At the DFT-r2SCAN level, a Zn atom (bonded to 5 O; 3.35 Å from the defect) at an O vacancy with one H 2.2 Å away (charge -1; as H on metal; the missing O was bonded to 2 In and 1 Ga; the metals nearest to the vacant site are In at 1.4 Å, In at 1.9 Å, Ga at 2.9 Å, Zn at 3.0 Å and Ga at 3.1 Å) in low-density a-InGaZnO₄ model with ρ = 5.53 g·cm⁻³ (remark: not checked against measurements; a learned potential made the glass; it may ionize in a larger cell; metals trap two of the electrons, and in HSE06 such forms are almost never as stable as charge +1; without the cell's charged background, about 0.2 eV higher per unit of positive charge; with the core hole its sign may differ) shows an initial-state Zn 1s binding-energy shift (relative to its element's mean in the defect-free film) of -0.31 eV and an initial-state Zn 1s binding-energy shift (relative to the same atom without the defect) of -0.25 eV.
According to DFT-r2SCAN, a Zn atom (bonded to 4 O; 2.66 Å from the defect) at interstitial H (charge +1; as a hydroxyl; nearest metals Zn at 2.2 Å, Zn at 2.3 Å, Zn at 2.5 Å, Zn at 2.7 Å and Zn at 2.7 Å) in amorphous InZnO_x (In/Zn = 1/3) (remark: not checked against measurements; a learned potential made the glass; without the cell's charged background, about 0.2 eV higher per unit of positive charge; with the core hole its sign may differ) has an initial-state Zn 1s binding-energy shift (relative to its element's mean in the defect-free film) of 0.25 eV and an initial-state Zn 1s binding-energy shift (relative to the same atom without the defect) of 0.33 eV.